rVV10 gives tetragonal RhNi4 [No. 139] (+2% biaxial (001) strain at constant perpendicular cell length) a density of states within about 0.2 eV of the Fermi energy of 1.631 states/eV per atom, a DOS spin polarization near EF of -65.07 %, a largest local spin magnetic moment μ_spin of 0.792 Bohr magnetons, an atomic orbital magnetic moment (most magnetic element) of 0.066 Bohr magnetons, a strain energy per atom of 12.43 meV per atom and an average in-plane stress (tensile positive) of 7.796 GPa.

PET-OMAD-S (machine-learned potential) gives monoclinic Ag2HgSiS3Te [No. 8] a Voigt–Reuss–Hill shear modulus of 16.37 GPa, a Young's modulus (Voigt–Reuss–Hill average) of 44.31 GPa, a ν_VRH of 0.353, a longitudinal sound speed in the polycrystalline material of 3.487 km/s, a transverse wave speed cT in a polycrystalline solid of 1.661 km/s and an elastic Debye temperature θD of 194.6 K.

r2SCAN predicts that orthorhombic Fe5Co6Pb [No. 71] (constrained to the Fe5Co6Ga lattice) has a theoretical energy band gap of 0.0 eV.

r²SCAN+rVV10 predicts that hexagonal Rn [No. 194] has a V/N of 63 Å^3/atom.